Computed values

- scheelite-type YAsO4 (I41/a): AK13 mean electronic relative permittivity 3.570, long-wavelength refractive index (mean over directions) 1.889, birefringence (extraordinary less ordinary index) -0.037
- Ag$_5$CuPt$_2$La$_4$ (No. 42): r²SCAN volume 23.7 Å³ per atom
- NiTiGe (No. 129): rSCAN calculated band gap 0.00 eV
- SnThCs$_2$S$_4$ (No. 10): PBEsol elastic Debye temperature 217.0 K
- Sn2AlTaO6 (R-3): HSE06 elastic constant C13 64.19 GPa, elastic constant C33 280.3 GPa, elastic constant C44 71.36 GPa, Poisson's ratio (Hill average) 0.247, longitudinal speed of sound in a polycrystal 5.878 km/s, transverse speed of sound in a polycrystal 3.405 km/s
- GaAu$_3$Sr$_2$ (No. 25): MS0 density of states within about 0.2 eV of the Fermi level 0.491 states/eV per atom
- NaAg3Br3I (P4/mmm): PET-OMAD-S (machine-learned potential) bulk modulus 40 GPa
- PbPtF$_6$ (No. 148): r²SCAN energy of formation -1.97 eV per atom
- Zn$_2$OS (No. 122), -3.6% (100) biaxial strain, out-of-plane dimension fixed: r²SCAN mean distance to the nearest neighbour 2.030 Å, shortest distance from S to its first shell of neighbours 2.261 Å, longest distance from S to its first shell of neighbours 2.264 Å
- AlInP$_2$ (No. 122), -1.5% (001) biaxial strain: LDA energy relative to the unstrained cell 3.633 meV/atom, mean in-plane stress, positive in tension -1.771 GPa
- BaFe2O6 (P-31m): r²SCAN (remark: not the ground state) hole mass (harmonic mean over directions) 0.882 m_e, highest zone-centre vibration of the computed cell 687.1 cm⁻¹, largest spin moment on one atom 2.396 μB
- AgCuGe$_4$P$_6$ (No. 8): HSE06 energy of mixing from CuGe2P3 and AgGe2P3 in the Imm2 structure 8.018 meV/atom
- Rh$_4$Sb$_3$AsSe$_4$ (No. 146): r2SCAN+SOC mean electron mass 0.36 electron masses
- In5P3AsSb (Cm), +2.25% biaxial strain in the (001) plane, other dimensions held: r²SCAN (remark: without LO-TO splitting) top optical phonon 306 cm⁻¹
- Ag$_2$LiSi (No. 225): rev-vdW-DF2 (remark: without LO-TO splitting) top optical phonon 335 cm⁻¹
- TlKRb$_2$Br$_4$ (No. 10): r²SCAN energy of formation -1.82 eV per atom